Q: What does r2SCAN on HSE06 geometries give for a Zr dopant on a Si site neighboring an O vacancy in alpha-quartz silicon(IV) oxide (space group P3221) (charge -1, spin 1/2, about C1 symmetry, nucleus: O with 2 Si at 1.60 to 1.68 Å, 3.91 Å from the atom with the most spin)?
A: The quadrupole coupling eQVzz/h of ¹⁷O is -4.65 MHz and the net spin on the atom (in its Voronoi cell) is 0.018 electrons.

Task: estimate the r2SCAN+rVV10 result for Mg/Nb co-substituted Pca2₁ ZrO2 (Mg on 3.12% of cation sites, Nb on 6.25% of cation sites) (cell and ions relaxed to zero stress, single Zr29Nb2MgO64 SQS cell, single-domain state, 1 along the long axis, 3 along P measured from the fluorite phase) (remark: not checked against measurements).
Answer: elastic constant C44 85 GPa, elastic constant C55 85 GPa and elastic constant C66 121 GPa

Q: What does ωB97M-V/SMD//B3LYP-D4 with 12 explicit outer waters give for the aqueous ligand substitution [CoF2(H2O)4] + F⁻ → [CoF3(H2O)3]⁻ + H2O (remark: this method missed its lab check; the method's mean absolute error on like measurements is 1.8 log units)?
A: The log10 of the binding constant at 25 °C is 2.4 and the standard Gibbs energy of reaction at 25 °C is -13.6 kJ/mol.

Task: estimate the TASK on r2SCAN geometries result for As-substituted Si3Ge (P-4m2, 0.694% of Si atoms replaced, dopant density 2.5×10²⁰ cm⁻³) (ordered alloy, periodic array of neutral dopants, site beside 2 Si and 2 Ge, at the undoped r2SCAN lattice, site symmetry mm2, no spin-orbit coupling) (remark: not checked against measurements; another form is close in energy, and other methods may prefer it; the sampled k-points may miss some valleys).
Answer: Fermi level above the conduction band edge 0.297 eV

Task: estimate the hybrid DFT (HSE06) result for a Si dopant on an Al site neighboring an O vacancy in α-aluminium oxide (space group R-3c) (charge 0, spin 1/2, about C1 symmetry, nucleus: O with 1 Si at 1.81 Å and 3 Al at 1.88 to 1.98 Å, 1.81 Å from the atom with the most spin) (remark: this charge is never the stable one).
Answer: net p spin on the atom (in its PAW sphere) 0.024 electrons

Task: estimate the harmonic transition-state theory on rev-vdW-DF2 result for the reaction NH* → H* + N* on Si-terminated ZrSi2(021) (axes c < a < b) (remark: this method missed its lab check on barriers).
Answer: log10 of the forward rate constant in s⁻¹ (200 °C) -0.4, log10 of the forward rate constant in s⁻¹ (300 °C) 2.0, log10 of the forward rate constant in s⁻¹ (400 °C) 3.7 and log10 of the backward rate constant in s⁻¹ (300 °C, per site at unit coverages) 1.6

Q: What does a mean-field microkinetic model on r2SCAN+rVV10//rev-vdW-DF2 (worse than guessing on published processes) give for the thermal ALD cycle Rh(acac)(CO)2 / purge / B2H6 / purge for Rh on Rh(211) (doses: 10 Pa for 2 s then 100 Pa for 10 s, with 5 s purges, acac: acetylacetonate) (remark: this model missed its lab check; every site acts as a step edge in the model; the precursor already loosens a ligand as it lands; the model has no sink for the precursor's carbon, so any that stays limits growth; saturation is unsure, as dense layers rebuild the surface; the slab's lower magnetic state isn't used; no growth of Rh, with solid B favoured; that may be false, as this functional puts deposition too far uphill)?
A: The net Rh growth per cycle (300 °C) is 0.00 atoms/nm² and the net Rh growth per cycle (400 °C) is 0.00 atoms/nm².

Q: What does DFT (LDA) give for monoclinic (P21/c) ZrO2 with Ga on 6.25% and Sc on 6.25% of cation sites and compensating vacancies on 3.12% of O sites (fully relaxed, single Zr28Ga2Sc2O62 SQS) (remark: not checked against measurements)?
A: The shortest edge of the pseudocubic cell is 5.095 Å, the middle edge of the pseudocubic cell is 5.142 Å and the longest edge of the pseudocubic cell is 5.228 Å.

Task: estimate the LAK on r2SCAN geometries result for an O atom (bonded to 4 Ga; 3.90 Å from the defect) at interstitial H (charge -1; as H on metal; nearest metals Ga at 1.5 Å, Ga at 2.9 Å, Ga at 2.9 Å, Ga at 3.0 Å and Ga at 3.0 Å) in amorphous Ga2O3 (remark: such values missed their lab check; a learned potential made the glass; usually not the lowest form at this charge; includes a lasting rearrangement of the glass).
Answer: quadrupole coupling C_Q of ¹⁷O -2.42 MHz

Q: What does r2SCAN ΔSCF on r2SCAN+rVV10 geometries give for a surface Co atom (bonded to 7 Si, and to Hf of the adsorbate; 0.5 Å below the adsorbate-free surface's top heavy atom) beside intact adsorbed HfCl4 on adsorbate-free (111) surface of CoSi2 with Si/Co/Si as its top three atomic layers (coverage 0.91 × 10¹⁴ cm⁻²) (remark: its lab check passed, but had no case like this; at best metastable, as a reacted form is lower)?
A: The core-level Co 2p3/2 binding-energy shift (relative to the substrate's own line) is 0.19 eV, the initial-state part of the Co 2p3/2 shift (relative to the substrate's own line) is 0.31 eV and the final-state (screening) part of the Co 2p3/2 shift (relative to the substrate's own line) is -0.12 eV.

Task: estimate the RPBE on rescaled r2SCAN geometries result for an I interstitial in CuAl2 (copper dialuminide) (space group I4/mcm) (ground-state site, I source: HI, by-product: H2) (remark: not checked against measurements; the small cell strains the interstitial, raising its energy).
Answer: solution energy (without zero-point energy) 4.03 eV and solution energy (with zero-point energy from r2SCAN) 4.04 eV

Q: What does PBEsol on HSE06 geometries give for a Cu dopant on a Zn site neighboring a N dopant on an O site in wurtzite zinc monoxide (space group P63mc) (charge +2, spin 1, about Cs symmetry, nucleus: Cu with 2 O at 1.85 Å and 1 N at 1.87 Å, part of the defect, 1.87 Å from the atom with the most spin)?
A: The net spin on the atom (in its Voronoi cell) is 0.423 electrons.

Q: What does DFT (r2SCAN) give for an O atom (bonded to 2 Ga and 1 Zn; 3.86 Å from the defect) at interstitial H (charge -1; as a hydroxyl; nearest metals Zn at 2.4 Å, Zn at 2.5 Å, In at 2.7 Å, Zn at 2.8 Å and Zn at 3.3 Å) in amorphous In-Ga-Zn oxide (In:Ga:Zn = 1:1:2) (remark: such values missed their lab check; a learned potential made the glass; metals trap two of the electrons, and in HSE06 such forms are almost never as stable as charge +1; includes a lasting rearrangement of the glass)?
A: The quadrupole coupling C_Q of ¹⁷O is 5.50 MHz and the field-gradient asymmetry η is 0.19.

Task: estimate the ωB97X-D3(BJ) result for gaseous ReMe3⁺ (quartet, cation of: trimethylrhenium).
Answer: zero-point energy 2.873 eV

Task: estimate the DFT (r2SCAN) result for Gd,Ga-codoped t-Hf0.5Zr0.5O2 (P42/nmc) with 6.25% Gd and 6.25% Ga on the cation sublattice and 3.12% of O sites vacant for charge compensation (fully relaxed, single Hf14Zr14Gd2Ga2O62 SQS) (remark: not checked against measurements).
Answer: mean optical permittivity 4.79

Q: What does scalar-relativistic r2SCAN give for an isolated pair of neutral B and Ne atoms (lowest electronic state found, the interaction energy over the bare nuclei's repulsion) (remark: not checked against measurements)?
A: The screening function (0.6 Å apart) is 0.0729, the screening function (0.7 Å apart) is 0.0473, the screening function (0.8 Å apart) is 0.0309, the screening function (0.9 Å apart) is 0.0205, the screening function (1 Å apart) is 0.0141 and the screening function (1.1 Å apart) is 0.0101.

Q: What does r2SCAN + T-matrix and Boltzmann transport give for a N dopant on a P site in zinc-blende indium monophosphide (N_defect = 1E+20 cm-3, zero defect charge) (remark: this method missed its lab check)?
A: The lattice thermal conductivity at 300 K (with only the defect's mass change) is 61.2 W/(m K) and the lattice thermal conductivity at 300 K (with only the defect's force-constant change) is 41.9 W/(m K).

Q: What does DFT (r2SCAN) give for an In atom (neighbours O at 2.07, 2.07, 2.10 and 2.16 Å; nearest metal In at 3.09 Å; 2.15 Å from the defect) at an O vacancy (charge +1; the missing O was bonded to 2 In and 1 Zn; nearest metals In at 2.0 Å, Zn at 2.1 Å, In at 2.2 Å, Ga at 3.5 Å and In at 3.5 Å) in amorphous oxide with a metal composition of In:Ga:Zn = 4:2:3 (remark: a learned potential made the glass; it may ionize in a larger cell; this form is never the stable one in HSE06)?
A: The net s spin on the atom (in its PAW sphere) is 0.035 electrons, the net p spin on the atom (in its PAW sphere) is 0.018 electrons and the net d spin on the atom (in its PAW sphere) is 0.006 electrons.

Q: What does r2SCAN+rVV10//rev-vdW-DF2 give for the reaction chd* → cyclo[CH2CHCHCHCHCH]* + H* on Mo(321) (chd: 1,3-cyclohexadiene) (remark: not checked against measurements)?
A: The reaction energy (each species adsorbed separately) is -0.59 eV.

Q: What does rev-vdW-DF2//r2SCAN+rVV10 give for the reaction BuSH → SBu* + H* (by S-H scission, opening one of the surface's Si-Si bonds; BuSH = butanethiol) on Si(100)-(2×1):OH,H (one pair per dimer, OH confined to one side of the dimer row) (cell footprint 1.18 nm²) (remark: not checked against measurements)?
A: The reaction energy (from the separated reactants to the adsorbed products, with the surface annealed) is -0.40 eV.

Task: estimate the hybrid DFT (HSE06) result for Er on Si's site in β-Si3N4 (space group P63/m) (with the pure elements as reservoirs) (remark: the guest's 4f shell is frozen; not checked against measurements).
Answer: formation energy with Fermi level in mid gap 1.62 eV, most stable charge with Fermi level in mid gap -1 e, formation energy with Fermi level at valence band top (charge 0) 3.88 eV and formation energy with Fermi level at valence band top (charge -1) 4.50 eV

Task: estimate the HSE06+rVV10 on r2SCAN+rVV10 geometries result for single-atom Ga on a suspended graphene sheet with a 4O-substituted divacancy rim (remark: not checked against measurements).
Answer: barrier to pass through the sheet from where it lands 1.81 eV

Task: estimate the DFT (r2SCAN) result for the polar o-phase of HfO2 (Pca2₁) ((111) film, 0% biaxial strain, homogeneous switching via Pbcm with O crossing the cation planes) (remark: the same calculation in r2SCAN+rVV10 missed its lab check; real films switch at far lower fields).
Answer: intrinsic coercive field from the path's steepest slope (forward) 18.5 MV/cm and intrinsic coercive field from the path's steepest slope (backward) 18.5 MV/cm

Q: What does PBE0-D3(BJ)//ωB97X-D3(BJ) give for the gas-phase abstraction Rh(C2H4)2(acac) + CH3 → Rh(CH3C(O)CHC(CH2)O)(C2H4)2 + CH4 (acac: acetylacetonate) (remark: the same calculation in ωB97M-V missed its lab check on transition metals' reaction enthalpies)?
A: The reaction enthalpy at 298 K is -46.8 kJ/mol.

Task: estimate the rev-vdW-DF2 result for pseudomorphic V on monolayer h-BN (remark: the same calculation in r2SCAN+rVV10 missed its lab check on wetting; the program warned about an electronic state).
Answer: binding energy per atom of the first monolayer against free atoms (positive if bound) 4.23 eV

Q: What does DFT (r2SCAN) give for the O_i-S_Al defect pair (S off-center) in Al (aluminium) (space group Fm-3m) (108-site supercell, O–S distance 2.79 Å, no shared host neighbors, O coordinated by 3 Al and S by 3 Al)?
A: The change in the relaxation volume on pairing is 2.6 Å³, the largest displacement of a host atom is 0.16 Å, the Bader charge of O is -1.75 e, the shortest O-Al distance is 1.79 Å, the Bader charge of S is -1.76 e and the shortest S-Al distance is 2.32 Å.

Task: estimate the DFT-PBEsol result for diffusion of Ag along the Σ9 (221)[1-10] symmetric tilt grain boundary of fcc Au (remark: the same calculation in r2SCAN missed its lab check).
Answer: segregation energy from its most stable site in bulk Au (negative if bound) -0.03 eV

Task: estimate the rev-vdW-DF2 result for solid Hf(C7H7)(C5H5) (C7H7 has SMILES C1=CC=C[CH-]C=C1) (molecular crystal, space group Pnma, 4 formula units per primitive cell, hypothetical packing copied from the Zr analogue) (remark: this method missed its lab check on differences between like compounds).
Answer: change in zero-point energy on sublimation -3.1 kJ/mol

Q: What does LAK give for Nb5GaSn2 (space group I4/mcm) (geometry optimized at the r²SCAN level)?
A: The mean Fermi velocity is 3.77 ×10⁵ m/s.

Task: estimate the r2SCAN+rVV10 result for one Mo atom on free-standing graphene with a four-atom hole (one C and its three neighbours) (where it lands) (remark: the spin state depends on the k-mesh).
Answer: Hirshfeld moment of Mo 2.25 μB and net spin moment 2 μB

Q: What does DFT (r2SCAN) give for Ca/V co-substituted wurtzite AlN with cation-site fractions of 16.7% Ca and 8.33% V (fully relaxed, single Al36Ca8V4N48 SQS) (remark: the same calculation in r2SCAN+rVV10 missed its lab check)?
A: The optical permittivity perpendicular to c is 5.14 and the optical permittivity along c is 5.27.

Task: estimate the rev-vdW-DF2 result for acac* + O* → CH3C(O)CHC(CH2)O* + OH* on the Cu(111) surface (acac: acetylacetonate) (remark: not checked against measurements).
Answer: reaction energy (each species adsorbed separately) -0.13 eV